formula & space group & theory & remark & result & experiment \\
\hline
V$_2$GaC & P6$_3$/mmc, hexagonal & r²SCAN & - & density 6.48 g/cm³; energy above competing phases -58 meV/atom; cohesive energy 5.54 eV/atom; states at Fermi level 0.58 per eV per atom & density = 6.39 g/cm³ (theoretical density from lattice parameters) \\
SbTi$_{2}$Zr & Cmcm & r²SCAN & - & shear modulus 42 GPa; Young's modulus 112 GPa & - \\
cubic ScAl$_{3}$ (110)/perovskite LaLuO$_{3}$ (100) junction & - & r²SCAN+rVV10 & - & shortest distance across 1.96 Å; interface dipole 0.766 eV & - \\
Fd-3m La2Zr2O7(110) on F-43m ErNiSb(110) & - & r²SCAN+rVV10 with HSE06 band edges & 4f levels left out & valence offset (film less substrate) -4.47 eV; conduction offset (film less substrate) 0.675 eV & - \\
Au$_{2}$SrZn$_{3}$ & P6/mmm & GGA-PBEsol & - & bulk modulus 85 GPa & - \\
2D heterostructure WSTe/PtSe$_{2}$ & - & HSE06 with r²SCAN's spin-orbit shift & - & calculated lower sheet's gap 1.74 eV; calculated upper sheet's gap 1.65 eV & - \\
2D heterostructure PtSeS/PtSTe & - & HSE06 with r²SCAN's spin-orbit shift & - & calculated lower sheet's gap 1.23 eV; calculated upper sheet's gap 2.11 eV & - \\
hexagonal ZrNi$_{3}$ (10$\bar{1}$1) contact to rhombohedral B$_{6}$As (01$\bar{1}$2) & - & r²SCAN+rVV10 with HSE06 band edges & this method failed a lab check: a barrier's change between two metals on one substrate & electron barrier 1.47 eV; hole barrier 1.92 eV & - \\
P42/mnm TiO2(101) on R3m MoS2(0001) & - & r²SCAN+rVV10 with HSE06 band edges & - & valence offset (film less substrate) -1.56 eV; conduction offset (film less substrate) 0.400 eV & - \\
Ga3Y on amorphous HfO2 & - & r²SCAN & a learned potential made the glass & work function of the parted electrode 3.06 eV; unrelaxed work of separation 1.89 J/m² & - \\
GaSb/AlSb, (110) orientation, at the in-plane lattice constant of AlSb & - & HSE06+SOC & - & electron barrier from the first layer into the second 0.608 eV; hole barrier from the first layer into the second 0.494 eV; calculated first layer's gap 0.441 eV; calculated second layer's gap 1.54 eV & the interface of GaSb with AlSb: conduction band offset = 0.487 eV (AlSb's edge is the higher, 300 K), valence band offset = 0.4 eV (GaSb's edge is the higher, 300 K) \\
orthorhombic Ca$_{2}$Ge (100) on orthorhombic SrCaSn (001) & - & r²SCAN+rVV10 with HSE06 band edges & - & valence offset (film less substrate) 0.0821 eV; conduction offset (film less substrate) 0.158 eV & - \\